Calculated properties

Q: What does harmonic transition-state theory on r²SCAN+rVV10//rev-vdW-DF2 give for the reaction H2O2* → 2 OH* on Ir(111) precovered with 7.8 CO per nm² (1.03 nm² cell) (remark: the same calculation in rev-vdW-DF2 missed its lab check on clean surfaces' barriers; the layer rearranges into a higher form than its reference, and a lower one may exist)?
A: The log10 k_fwd (s⁻¹) at 200 °C is 12.1, the log10 k_fwd (s⁻¹) at 300 °C is 12.2, the log10 k_fwd (s⁻¹) at 400 °C is 12.3 and the log₁₀(k_−1/s⁻¹), reverse step, per site with θ = 1 for each reacting adsorbate, T = 300 °C is -8.1.

Task: estimate the HSE06 on r²SCAN geometries result for a Zn atom (bonded to 5 O at 1.96 to 2.22 Å) in In-Zn-O in the amorphous phase (In:Zn at. ratio 1:5) (defect-free, quenched sample 3) (remark: such values missed their lab check; a learned potential made the glass).
Answer: ⁶⁷Zn NMR quadrupolar coupling parameter C_Q -23.2 MHz

Q: What does DFT-r2SCAN give for an O atom (bonded to 2 In and 1 Ga at 1.85 to 2.26 Å) in In-Ga-O in the amorphous phase (In:Ga at. ratio 1:1) (defect-free, quenched sample 8) (remark: such values missed their lab check; a learned potential made the glass; the sign means little, as η is near 1)?
A: The NQCC C_Q for ¹⁷O is 2.85 MHz and the η (EFG) is 0.94.

Task: estimate the r²SCAN+rVV10 on rescaled r²SCAN geometries result for Ar_{i} diffusion in RhSi in Pnma, #62 (at rest Ar takes a site of Si and pushes that atom out) (remark: not checked against measurements; the small cell strains the interstitial, raising its energy; the small cell strains the saddle, raising its energy; a lower path may have been missed).
Answer: activation barrier for 3D migration neglecting zero-point vibrational energy 1.79 eV and E_m for 3D diffusion (incl. r2SCAN ZPE) 1.77 eV

Task: estimate the r²SCAN ΔSCF result for an In atom (neighbours O at 2.06, 2.11, 2.12, 2.15 and 2.29 Å; nearest metal Ga at 3.03 Å) in amorphous In-Ga-Zn oxide (In:Ga:Zn = 1:3:2) (defect-free, quenched sample 6) (remark: not checked against measurements; a learned potential made the glass).
Answer: In 3d core-level shift (CLS) from the mean In binding energy in the pristine film 0.51 eV

Task: estimate the DFT-PBEsol result for the band of the antisymmetric Hf-O stretch of O bonded to three Hf (mixed with the skeletal bend at Hf bonded to Cl and four O; Hf-O stretch of O bonded to two Hf; the 2nd highest in wavenumber of 3 such; one mode per cell) at the reacting site after the step O-H* + (O)2HfCl2* → (O)3HfCl* + HCl (earlier: HfCl4 binds at O-H and loses Cl as HCl, then the grafted group loses Cl as HCl to another O-H; one surface proton had also moved) on HfO2(001) (monoclinic, hydroxylated, 7.6 bridging OH/nm²) (1.1 nm² cell) (remark: not checked against measurements; the product may have lower forms; less sure, as it couples to atoms that were held).
Answer: integrated IR absorption intensity per cell, polarised along the surface normal 10 km/mol

Task: estimate the DFT-PBEsol result for the band of the Si-O stretch of OH bonded to Si (mixed with the bend of OH bonded to Si; motion of the slab's own bonds; 8 modes per cell) at the reacting site before the step O-H* + HfBr4 → O-HfBr3* + HBr on (101) surface of α-cristobalite SiO2 with 4.9 Q³ silanols/nm² (1.6 nm² cell) (remark: not checked against measurements; rough, from few k-points).
Answer: total in-plane IR intensity per cell (both components added) 960 km/mol

Q: What does rev-vdW-DF2 give for the reaction Si2Cl6* → SiCl2SiCl3* + Cl* on Si-terminated CoSi2(111) precovered with 2.7 Me-amd per nm² (1.49 nm² cell, Me-amd: N,N'-dimethylacetamidinate) (remark: this method missed its lab check on clean surfaces' barriers; the layer has a lower arrangement that the search missed; the barrier may be too low, as DFT didn't follow the whole path)?
A: The forward activation barrier from the adsorbed reactant is 0.24 eV and the E_TS relative to the gas-phase reactant is -0.32 eV.

Task: estimate the DFT-HSE06 result for a nearest-neighbor Te_{Si}–Te_{Si} pair in Si (charge +1, spin 1/2, about C3v symmetry, nucleus: Si with 4 Si at 2.35 to 2.36 Å, 5.73 Å from the atom with the most spin, mean of 6 alike) (remark: probably depends on the cell's size).
Answer: N↑ − N↓ in the atom's Voronoi cell 0.006 electrons, s-orbital spin population in the atom's PAW sphere 0.002 electrons and p-orbital spin population in the atom's PAW sphere 0.001 electrons

Q: What does HSE06 on r²SCAN geometries give for an O atom (bonded to 1 Ga and 3 Zn at 1.88 to 2.10 Å) in amorphous In-Ga-Zn oxide (In:Ga:Zn = 1:3:6) (defect-free, quenched sample 7) (remark: such values missed their lab check; a learned potential made the glass; the sign means little, as η is near 1)?
A: The NQCC C_Q for ¹⁷O is -1.96 MHz.

Q: What does DFT-r2SCAN give for an O atom (neighbours Ga at 1.82 Å (which has 4 O), Zn at 1.95 Å (4 O), In at 2.10 Å (6 O); 3.83 Å from the defect) at an O vacancy holding one H (charge -1; as H on metal; the missing O was bonded to 1 In and 2 Ga; nearest metals Ga at 1.8 Å, In at 2.4 Å, Ga at 2.8 Å, In at 3.4 Å and Ga at 3.5 Å) in non-crystalline In–Ga–Zn oxide with [In]:[Ga]:[Zn] = 3:2:1 (remark: not checked against measurements; a learned potential made the glass; it may ionize in a larger cell; metals trap two of the electrons, and in HSE06 such forms are almost never as stable as charge +1; without the cell's charged background, about 0.2 eV higher per unit of positive charge; with the core hole its sign may differ)?
A: The O 1s binding energy shift without final-state effects, relative to the O average in the defect-free film is 0.02 eV and the initial-state ΔBE(O 1s) vs. the same atom without the defect is -0.37 eV.

Q: What does binary-encounter-Bethe (BEB) theory on G0W0 levels//ωB97X-D3(BJ) give for gaseous HfCl3(NH2) (name: amidotrichlorohafnium) (remark: not checked against measurements)?
A: The ⟨σ_ion v⟩ for Maxwellian electrons at kT_e = 2 eV is 3e-16 m³/s, the ⟨σ_ion v⟩ for Maxwellian electrons at kT_e = 3 eV is 3e-15 m³/s, the ⟨σ_ion v⟩ for Maxwellian electrons at kT_e = 5 eV is 2.2e-14 m³/s and the ⟨σ_ion v⟩ for Maxwellian electrons at kT_e = 10 eV is 1.2e-13 m³/s.